Calculated properties

Crystal & Space group & System & Theory & Remark & ΔE_sub [eV] \\
\hline
Ti2TaSi6 & C222, no. 21 & Hf_Ta defect, on 1 of 4 sublattice sites & r2SCAN & - & 0.37 \\
Ca2Zn2In & P4/mbm, no. 127 & Ag_In defect, on 1 of 6 sublattice sites & r2SCAN & doubtful & 0.78 \\